Calculated properties

compound & system & functional & remark & result \\
\hline
copper at the coherent Ir(111)//Ru(0001) interphase boundary & one solute per 0.77 nm² of interface, lattice-matched at 1:1 surface cells with a 0° twist, mismatch strain of 0.5% and 0.5% taken up by Ru & DFT-PBEsol & not checked against measurements; an idealized interface, with no sites tried inside the Ru & E$_{seg}$ at the most favorable segregation site, relative to a substitutional site in bulk Ir (negative if bound) -0.03 eV \\
fcc Ir Σ3(112)[1$\bar{1}$0] symmetrical tilt grain boundary with Co solute & 1 solute atom per 0.72 nm² & RPBE & the same calculation in r2SCAN missed its lab check & E$_{seg}$ at the most favorable segregation site, relative to a substitutional site in bulk Ir (negative if bound) -0.10 eV \\
Ti at the coincidence interface of Ir(111) with Si-terminated 3C-SiC(111) & one solute atom per 0.77 nm², matched at 4:3 surface cells, rotated by 30°, SiC strained by 1.9% and 1.9% & DFT-r2SCAN & not checked against measurements; an idealized interface, with no sites tried inside the SiC & E$_{seg}$ at the most favorable segregation site, relative to a substitutional site in bulk Ir (negative if bound) -0.19 eV \\
interfacial Ge in the Ir(111)/SiO$_{2}$(0001) coincidence interface (crystalline SiO$_{2}$, α-quartz structure, O-terminated) & most open Ir site substituted (one solute per 0.83 nm²), 13:4 commensurate cells, misorientation 13.9°, SiO$_{2}$ strains -0.4% and -0.4% & DFT-r2SCAN & not checked against measurements; an idealized interface, with no sites tried inside the SiO2; the partner has distorted; may depend strongly on the coverage & solute segregation energy, referenced to a substitutional site in bulk Ir (negative values favour segregation) -1.64 eV \\